Computed values

| crystal | system | method | remark | result |
|---|---|---|---|---|
| bcc Mo Σ5 (310)[001] symmetrical tilt grain boundary with P impurity | one solute atom per 0.78 nm² | r²SCAN | not checked against measurements | free surface segregation energy E$_{seg}$ (bulk Mo substitutional reference, most stable site on either fracture surface, exothermic negative) -3.30 eV |
| bare, unpassivated (-111) surface of the monoclinic polymorph of ZrO$_{2}$ | N atom (in C6H18N3Zr; bonded to 2 C and Zr, and to Zr of the surface; N-C 1.46 to 1.47 Å, N-Zr 2.22 Å, N-surface Zr 2.37 Å) of reacted Zr(NMe2)4 (split into C6H18N3Zr (on O and Zr) and C2H6N (on Zr)), coverage 0.75 per nm² | r²SCAN ΔSCF on r²SCAN+rVV10 geometries | its lab check passed, but had no case like this; other products may be lower | N 1s BE (vs. E$_{vac}$ of the adsorbate-free surface, one-point calibration to experiment) 402.83 eV |